Calculations on RhAs2 (P2_1/c) (T = 300 K) with DFT (r2SCAN) yield a lattice thermal conductivity (a) of 27 W/(m K), a lattice thermal conductivity (b) of 31 W/(m K) and a lattice thermal conductivity (c) of 30 W/(m K).
Calculations on PdTiTeO6 (P-31c) (T = 600 K) with DFT (r2SCAN) yield a lattice thermal conductivity (a) of 4.6 W/(m K), a lattice thermal conductivity (b) of 4.6 W/(m K) and a lattice thermal conductivity (c) of 3.7 W/(m K).
Calculations on K4Hf5O12 (P-3m1) (at 600 K) with DFT (r2SCAN) yield a lattice thermal conductivity of 2.2 W/(m K), an isotopically pure lattice thermal conductivity of 2.2 W/(m K), a lattice thermal conductivity in 100 nm grains of 2.0 W/(m K), a lattice thermal diffusivity of 0.82 mm²/s, an isochoric heat capacity of 2.72 MJ/(m³ K) and a heat capacity weighted anharmonic linewidth percent of frequency of 6.4.
With r2SCAN+rVV10, we obtain for CsHoZnSe3 (Cmcm) (at 300 K) a lattice thermal conductivity of 1.6 W/(m K), an isotopically pure lattice thermal conductivity of 1.6 W/(m K), a lattice thermal conductivity in 100 nm grains of 1.3 W/(m K), a lattice thermal diffusivity of 1.2 mm²/s, an isochoric heat capacity of 1.37 MJ/(m³ K) and a heat capacity weighted anharmonic linewidth percent of frequency of 1.8.
Calculations on Ca2BiH (P4/nmm) (T = 300 K) with DFT (r2SCAN) yield a lattice thermal conductivity (a) of 3.6 W/(m K), a lattice thermal conductivity (b) of 3.6 W/(m K) and a lattice thermal conductivity (c) of 2.6 W/(m K).
Calculations on ScIn(AsO4)2 (I-4m2) (T = 300 K) with DFT (r2SCAN) yield a lattice thermal conductivity of 6.7 W/(m K), an isotopically pure lattice thermal conductivity of 6.7 W/(m K), a lattice thermal conductivity in 100 nm grains of 4.9 W/(m K), a lattice thermal diffusivity of 2.6 mm²/s, an isochoric heat capacity of 2.56 MJ/(m³ K) and a heat capacity weighted anharmonic linewidth percent of frequency of 2.0.
Calculations on Ca5SnS6 (C2/m) (at 600 K) with DFT (r2SCAN) yield a lattice thermal conductivity (a) of 2.4 W/(m K), a lattice thermal conductivity (b) of 2.4 W/(m K) and a lattice thermal conductivity (c) of 2.4 W/(m K).
Calculations on SrO (P6_3/mmc) (T = 600 K) with DFT (r2SCAN) yield a lattice thermal conductivity of 3.5 W/(m K), an isotopically pure lattice thermal conductivity of 3.5 W/(m K), a lattice thermal conductivity in 100 nm grains of 2.9 W/(m K), a lattice thermal diffusivity of 1.5 mm²/s, an isochoric heat capacity of 2.35 MJ/(m³ K) and a heat capacity weighted anharmonic linewidth percent of frequency of 6.8.